Compound; System; Theory; Remark; Result
interstitial H in amorphous InGaZnO4 of low density (4.75 g/cm³); 168-atom sample no. 1; HSE06 + transition-state theory with r2SCAN prefactors; "a learned potential made the glass; the activation energy is too high, to judge by measurements"; "log10 of the defect's diffusivity in cm²/s (charge +1, at 100 °C) -16.1; log10 of the defect's diffusivity in cm²/s (charge +1, at 200 °C) -13.1; log10 of the defect's diffusivity in cm²/s (charge +1, at 300 °C) -11.2; log10 of the defect's diffusivity in cm²/s (charge +1, at 400 °C) -9.8"
gaseous Ru(CO)3(NCMe); name: (acetonitrile)tricarbonylruthenium; ωB97M-V//ωB97X-D3(BJ); not checked against measurements; "vertical ionization energy 7.15 eV; vertical electron affinity 0.29 eV; adiabatic electron affinity 0.53 eV; anion vertical detachment energy 1.13 eV"
the reaction SiF* + H* → HF* + Si* on Ir(211); -; rev-vdW-DF2; -; "F-Si distance in the transition state (breaking bond) 2.37 Å; F-H distance in the transition state (forming bond) 0.97 Å; magnitude of the transition state's imaginary frequency (rigid slab) 45 cm-1; net Bader charge on the adsorbate in the transition state 0.98 e; zero-point correction to the forward barrier 0.03 eV"
amorphous oxide of In and Zn in the atomic ratio 1:5; "Zn atom (bonded to 4 O; to 5 O without the defect; 2.58 Å from the defect) at interstitial H (charge -1; as a hydroxyl; nearest metals Zn at 2.3 Å, Zn at 2.3 Å, Zn at 2.6 Å, Zn at 2.7 Å and Zn at 2.9 Å)"; r2SCAN meta-GGA; "not checked against measurements; a learned potential made the glass; it may ionize in a larger cell; metals trap two of the electrons, and in HSE06 such forms are almost never as stable as charge +1; without the cell's charged background, about 0.2 eV higher per unit of positive charge; with the core hole its sign may differ"; "initial-state Zn 1s binding-energy shift (relative to its element's mean in the defect-free film) -0.45 eV; initial-state Zn 1s binding-energy shift (relative to the same atom without the defect) -0.26 eV"
bare monoclinic-phase HfO2 (-111) substrate; "surface Hf atom (bonded to 6 O; 1.4 Å below the surface's top heavy atom; one of 9 alike)"; r2SCAN on r2SCAN+rVV10 geometries; -; "Bader charge of Hf (ground state) 2.61 e; Bader charge of Hf (with the core hole, counting its charge) 2.74 e; range of the initial-state Hf 4f7/2 shifts over the like atoms (highest less lowest) 0.40 eV"
Ca + Se system (two neutral atoms in free space); lowest-energy state found, with respect to the isolated atoms; scalar-relativistic CCSD(T); not checked against measurements; "interaction energy (0.4 Å apart) 2420.1 eV; interaction energy (0.45 Å apart) 1732.8 eV; interaction energy (0.5 Å apart) 1243.9 eV; interaction energy (0.6 Å apart) 694.6 eV; interaction energy (0.7 Å apart) 426.4 eV; interaction energy (0.8 Å apart) 276.8 eV"
H interstitial near the amorphous Al2O3/amorphous SiO2 interface; host a-SiO2, depth from interface 1: 5.1 Å, bonded neighbors: 1 O at q = +1, 1 Si at q = -1; r2SCAN meta-GGA; "one site in one model; its depth differs with its charge; the same calculation in HSE06 missed its lab check"; transition level above valence band of amorphous Al2O3 (+1/-1) 2.84 eV
4H-SiC; (F_{C} + P_{C}) complex, most stable configuration of each charge state; DD-r2SCAN; not checked against measurements; "relaxation volume (charge +2, Fermi level at the valence band top) 15.0 Å³; relaxation volume (charge +2, Fermi level at the conduction band bottom) 15.9 Å³; slope of the formation energy with tensile biaxial strain in the (001) plane (charge +2, Fermi level at the valence band top) -409 meV/%; slope of the formation energy with tensile strain under uniaxial stress along [100] (charge +2, Fermi level at the valence band top, minimum over orientations) -257 meV/%; slope of the formation energy with tensile strain under uniaxial stress along [100] (charge +2, Fermi level at the valence band top, maximum over orientations) 0 meV/%"